First-principles data

MACE-MPA-0+D3(BJ) (machine-learned potential) predicts that ordered W₀.₅Mo₀.₅S₂ [P-6m2] (-1.2% equibiaxial strain in (0001)) has a volume of 17.5 Å³/atom.